Computed values

CaYZnAl (space group #216)
functional: r²SCAN
elastic constant C11: 80.2 GPa
elastic constant C12: 37.4 GPa
elastic constant C44: 50.7 GPa

YSnSi (space group #63)
functional: r²SCAN
elastic constant C44: 40.9 GPa
elastic constant C55: 79.1 GPa
elastic constant C66: 54.2 GPa